Computed values

With PET-MAD-S 1.6+D3(BJ) (machine-learned potential), we obtain for MgTe (P42/mnm) a lowest optical phonon frequency at Γ (imaginary shown as negative) of 17.98 cm^-1.
With MACE-MPA-0 (machine-learned potential), we obtain for Sn₂GeSe₃ (P3m1) (+0.8% biaxial strain parallel to (112̄0)) a lowest optical phonon frequency at Γ (imaginary shown as negative) of 20.00 cm^-1.
Calculations on Zr2ZnN (R-3m) with DFT (PBEsol) yield a lowest optical phonon frequency at Γ (imaginary shown as negative) of 123.6 cm^-1.
Calculations on HgZnTe2 (I-42d) (at 1.5 GPa) with N12 yield a lowest optical phonon frequency at Γ (imaginary shown as negative) of 28.33 cm^-1.
With DFT (PBEsol), we obtain for Ba2CuAgCd2S5 (Cm) (+2.25% biaxial strain in the (001) plane, other dimensions held) a lowest optical phonon frequency at Γ (imaginary shown as negative) of 36.97 cm^-1.
Calculations on InIrFeTi (F4̄3m) with DFT (PBEsol) yield a lowest optical phonon frequency at Γ (imaginary shown as negative) of 192.9 cm^-1.
Calculations on PbHf₃O₈ (Immm) (-2% biaxial strain parallel to (001)) with r2SCAN meta-GGA yield a lowest optical phonon frequency at Γ (imaginary shown as negative) of 38.24 cm^-1, an orientationally averaged electronic relative permittivity εr,∞ of 4.665 and a directionally averaged long-wavelength refractive index of 2.160.
With DFT (PBEsol), we obtain for K3ZnF6 (P-1) a lowest optical phonon frequency at Γ (imaginary shown as negative) of 42.69 cm^-1.
With SevenNet-l3i5 (machine-learned potential), we obtain for BaTa2O6 (C2/m) a lowest optical phonon frequency at Γ (imaginary shown as negative) of 75.08 cm^-1.
Calculations on Ag₂Hf (P4/nmm) (under an applied pressure of 5 GPa) with DFT (PBEsol) yield a lowest optical phonon frequency at Γ (imaginary shown as negative) of 72.07 cm^-1.
Calculations on ZnSbO₂I (P2₁/m) with r2SCAN meta-GGA (remark: doubtful: it relaxed to a cell whose proportions differ from the given one's by over 8%) yield a lowest optical phonon frequency at Γ (imaginary shown as negative) of 26.06 cm^-1.
With PET-OMat-S+D3(BJ) (machine-learned potential), we obtain for InHg₂AgSe₃S (Cm) a lowest optical phonon frequency at Γ (imaginary shown as negative) of 19.47 cm^-1.
With DFT (PBEsol), we obtain for Au3Cu (Pm-3m) (+2% biaxial strain in the (110) plane) a lowest optical phonon frequency at Γ (imaginary shown as negative) of 75.11 cm^-1.
Calculations on ZnHg₂PbS₄ (I4̄2m) with HSE06 hybrid DFT yield a lowest optical phonon frequency at Γ (imaginary shown as negative) of 24.51 cm^-1.
Calculations on YKS₂ (R3̄m) (-1% biaxial strain parallel to (112̄0)) with HSE06 hybrid DFT yield a lowest optical phonon frequency at Γ (imaginary shown as negative) of 106.3 cm^-1.
With DFT (PBEsol), we obtain for SiS₂ (Pna2₁) (+0.75% biaxial strain parallel to (001)) a lowest optical phonon frequency at Γ (imaginary shown as negative) of 86.50 cm^-1.
Calculations on ordered AlAs₀.₅Sb₀.₅ (P4̄m2) (+2.4% biaxial strain parallel to (001)) with PET-OMAD-S (machine-learned potential) yield a lowest optical phonon frequency at Γ (imaginary shown as negative) of 79.60 cm^-1, a direction-averaged lattice contribution to the thermal conductivity at 300 K of 35.08 W/m·K, a κph(300 K) perpendicular to the c axis of 37.48 W/m·K, a κL,c(300 K) of 30.28 W/m·K and a κl,avg (300 K, no isotope scattering) of 35.65 W/m·K.
Calculations on Sr2SiF8 (C2/m) with r2SCAN meta-GGA yield a lowest optical phonon frequency at Γ (imaginary shown as negative) of 77.39 cm^-1, an orientationally averaged electronic relative permittivity εr,∞ of 2.036 and a directionally averaged long-wavelength refractive index of 1.427.
Calculations on AuNi (P4/nmm) (under an applied pressure of 2 GPa) with r2SCAN meta-GGA yield a lowest optical phonon frequency at Γ (imaginary shown as negative) of 71.17 cm^-1.
With PET-OMAD-S (machine-learned potential), we obtain for SnInSb (P6₃mc) (uniaxial strain ∥ [0001]: -2.4%) a lowest optical phonon frequency at Γ (imaginary shown as negative) of 50.37 cm^-1.
Calculations on HfTiBS (R3m) with MACE-MPA-0 (machine-learned potential) yield a lowest optical phonon frequency at Γ (imaginary shown as negative) of 133.4 cm^-1.
With DFT (PBEsol), we obtain for SnGe7Pb4 (P3m1) a lowest optical phonon frequency at Γ (imaginary shown as negative) of 15.87 cm^-1.
Calculations on ordered Ba₀.₅Sr₀.₅MoO₄ (Pm) with PET-OMAD-S (machine-learned potential) yield a lowest optical phonon frequency at Γ (imaginary shown as negative) of 40.12 cm^-1.
Calculations on RhCr (Pmma) with SevenNet-l3i5 (machine-learned potential) yield a lowest optical phonon frequency at Γ (imaginary shown as negative) of 79.64 cm^-1.